First-principles data

| formula | space group | functional | Ca root mean square displacement (1D RMSD) at 0 K [Å] | As root mean square displacement (1D RMSD) at 0 K [Å] | P root mean square displacement (1D RMSD) at 0 K [Å] | O root mean square displacement (1D RMSD) at 0 K [Å] |
|---|---|---|---|---|---|---|
| Ca4AsPO | I4mm | r2SCAN | 0.054 | 0.044 | 0.055 | 0.063 |